| formula | space group | system | functional | remark | result |
|---|---|---|---|---|---|
| triclinic ordered Cs₀.₅Rb₀.₅CdSb₀.₅As₀.₅ | P1, No. 1 | - | MACE-MPA-0 (machine-learned potential) | - | V/N 35.2 A^3/atom |
| YScAl4 | F-43m | Zr substituting for Sc, 1 in 8 | r2SCAN+SOC | - | near-Fermi-level density of states (DOS, window half-width ≈ 0.4 eV) 0.492 states/eV per atom |
| LaYO3 | R-3 | - | PBEsol | - | elastic constant C44 47.37 GPa; νH 0.330; polycrystalline longitudinal elastic wave velocity vl 5.689 km/s; shear sound speed (polycrystalline) 2.869 km/s; Debye temperature (elastic) 382.6 K |
| rhombohedral Au₇In₆Sn₂ | R3, No. 146 | Zn_In defect (11-fold site), 1-in-12 replacement | r2SCAN | - | unit-cell edge length a 7.855 Å; c-axis length 19.37 Å; ⟨dNN⟩ (dopant site, 11-fold coordination) 3.072 Å; lattice volume change on a per-atom basis -2.177 % |
| Co3Se4O10Cl2 | C2/m | - | PBEsol+SOC | doubtful | computed widest band gap in the vicinity of the Fermi level 0.667 eV |
| hexagonal Ti₄C₂AsSe | P6̄m2, No. 187 | neutral Tiᵢ defect, simulation box of 32 atoms | PBEsol | - | near-Fermi-level density of states (DOS, window half-width ≈ 0.4 eV) 0.388 states/eV per atom |
| monoclinic PbCd₃Se₂S₂ | Cm, No. 8 | - | PBEsol | - | enthalpy of formation -0.52 eV/atom |
| tetragonal ScMn₄Al₈ | I4/mmm, No. 139 | neutral V_Mn defect, 26-atom simulation cell, with respect to the elemental phases | HSE06 | doubtful: it includes the strain energy of another functional's geometry | formation energy 0.47 eV |